Computed values

HfTi3O8 [C2/m], +4.5% biaxial strain in the (100) plane, other dimensions held
functional: MACE-MPA-0+D3(BJ) (machine-learned potential)
strain energy E_s: 66.71 meV per atom
half-trace of the in-plane stress tensor (compression negative): 19.71 GPa

strontium hafnium iron oxide Sr2HfFeO6 [No. 225], +0.8% isotropic strain within the (001) plane
functional: SevenNet-0 (machine-learned potential)
strain energy E_s: -0.454 meV per atom
half-trace of the in-plane stress tensor (compression negative): 0.057 GPa